crystal & space group & case & theory & remark & result & experimental value \\
\hline
NaInS$_2$ & R$\bar{3}$m & - & HSE & - & formation energy -1.00 eV per atom & - \\
Rb$_3$ReO$_5$ & P$\bar{3}$ & - & r²SCAN & - & magnetic moment 0.00 μB per atom & - \\
SrCa$_3$Al$_4$Si$_4$ & P$\bar{6}$m2 & - & GGA-PBEsol & - & logarithmic mean energy of the phonons that couple 7.5 meV; London penetration depth without defects 78 nm; coherence length without defects 33 nm; spread of the superconducting gap over the Fermi surface 76 %; product of λ and the phonons' mean square energy 235 meV² & - \\
KNa$_3$InGa$_3$BiSb$_{15}$ & Pm & - & r2SCAN+rVV10 & - & lattice thermal conductivity in its best direction at 300 K by the Boltzmann equation in r2SCAN 1.28 W/(m K) & - \\
ScB12 & Fm-3m & (110) surface & r²SCAN & - & work function 3.99 eV & - \\
Cu$_2$ZnAl & P$\bar{3}$m1 & - & GGA-PBEsol & - & shear modulus 54 GPa; Young's modulus 141 GPa & - \\
Cu$_2$Ta$_4$O$_{11}$ & P2$_1$2$_1$2$_1$ & - & Boltzmann equation in r2SCAN+U & - & share of the lattice thermal conductivity that is tunnelling between modes at 300 K by the Boltzmann equation in r2SCAN+U 59.62 %; ratio of the best direction's lattice thermal conductivity to the worst's at 300 K by the Boltzmann equation in r2SCAN+U 1.35; lattice thermal conductivity in its worst direction at 300 K by the Boltzmann equation in r2SCAN+U 1.16 W/(m K); mean width of the phonons, as a share of their frequency, in r2SCAN+U at 300 K 5.7 %; mean lattice thermal conductivity in r2SCAN+U at 300 K 1.33 W/(m K) & - \\
CaTh$_4$P$_5$ & I4/m & - & r²SCAN & - & magnetic moment 0.00 μB per atom & - \\
Hf$_4$WO$_{11}$ & C2 & temperature: 300 & HSE & - & lattice thermal conductivity in its best direction at 300 K by the Boltzmann equation in HSE06 9.83 W/(m K); mean lattice thermal conductivity with one isotope of each element at 300 K by the Boltzmann equation in HSE06 6.43 W/(m K); share of the heat-carrying phonons' scattering that is by four-phonon collisions at 300 K by the Boltzmann equation in HSE06 7.3 %; free path beyond which half of the heat is carried at 300 K by the Boltzmann equation in HSE06 36.3 nm; lattice thermal conductivity along a at 300 K by the Boltzmann equation in HSE06 4.34 W/(m K); lattice thermal conductivity along b at 300 K by the Boltzmann equation in HSE06 9.83 W/(m K) & - \\
TlNbI$_3$Br$_3$ & R3 & - & G0W0 with spin-orbit coupling & - & computed band gap 1.56 eV & - \\
TaNiB$_2$ & C2/m & (3 1 0) face, no spin & GGA-PBEsol & - & work function 4.90 eV & - \\
GaAlP$_2$ & P6$_3$mc & carriers: holes & PBEsol, with the gap widened to HSE06's & - & electronic permittivity with the gap widened to HSE06's 8.6; static permittivity with the gap widened to HSE06's 10.8 & - \\
ZnGa$_2$SiN$_4$ & I$\bar{4}$2m & - & r²SCAN & - & computed band gap 3.00 eV & - \\
ScAl$_7$N$_8$ & Pm & - & r²SCAN & without LO-TO splitting & highest zone-center phonon 835 cm⁻¹ & - \\
Ti2Nb2W3Si4N13 & P3m1 & - & GGA-PBEsol & - & magnetic moment 0.00 μB per atom & - \\
PF$_3$ (phosphorus trifluoride) & Pnma & (0 1 0) face & r2SCAN+rVV10 & - & surface energy 0.07 J/m² & - \\
Sr8Zr3TiGe4O24 & Pm-3m & - & r²SCAN & - & magnetic moment 0.00 μB per atom & - \\
BeAl$_2$S$_4$ & Pnma & - & r2SCAN+rVV10 & - & magnetic moment 0.00 μB per atom & - \\
In$_2$O (indium suboxide) & P$\bar{3}$m1 & - & r2SCAN+rVV10 & - & density 6.90 g/cm³; energy above competing phases 287 meV/atom; cohesive energy 3.49 eV/atom; states at Fermi level 0.20 per eV per atom & In2O (phase not stated): density = 6.99 g/cm³ \\
CsK$_8$Br & R$\bar{3}$m & (01$\bar{1}$8) face & r²SCAN & - & surface energy 0.12 J/m² & - \\
KHg2NbMo2Te2Se4 & Cm & carriers: holes, per-atom: 0.1 & r²SCAN & - & superconducting temperature with 0.1 holes per atom in r2SCAN 8.9 K; superconducting temperature by anisotropic theory with 0.1 holes per atom in r2SCAN 9.2 K; electron-phonon coupling λ with 0.1 holes per atom in r2SCAN 0.96; logarithmic mean energy of the phonons that couple with 0.1 holes per atom in r2SCAN 11.7 meV & - \\
Y$_6$C$_2$O$_2$N & P$\bar{3}$m1 & - & r²SCAN & - & bulk modulus 107 GPa & - \\
Y2WO6 & P212121 & - & r²SCAN & - & lattice thermal conductivity along a at 300 K by the Boltzmann equation in r2SCAN 3.39 W/(m K); lattice thermal conductivity along b at 300 K by the Boltzmann equation in r2SCAN 3.31 W/(m K); lattice thermal conductivity along c at 300 K by the Boltzmann equation in r2SCAN 3.34 W/(m K); free path beyond which half of the heat is carried at 300 K by the Boltzmann equation in r2SCAN 48.0 nm; mean lattice thermal conductivity with one isotope of each element at 300 K by the Boltzmann equation in r2SCAN 3.36 W/(m K); share of the heat-carrying phonons' scattering that is by four-phonon collisions at 300 K by the Boltzmann equation in r2SCAN 3.5 % & - \\
LaVCrBeB$_5$ & Cm & - & a learned potential, on a structure that the potential relaxed and DFT didn't & - & volume by a learned potential, on a structure that it relaxed and DFT didn't 10.12 Å³ per atom; formation energy by a learned potential, on a structure that it relaxed and DFT didn't -0.478 eV per atom; energy above rivals by a learned potential, on a structure that it relaxed and DFT didn't 86 meV per atom & - \\